Simulation summary

According to DFT-r2SCAN, Mn7Ru (space group I4/mmm) (remark: not the ground state; doubtful) has an average volume per atom of 10.9 A^3/atom.
At the DFT-r2SCAN level, RhPt5Ag4 (space group P4/mmm) shows an average volume per atom of 15.8 A^3/atom.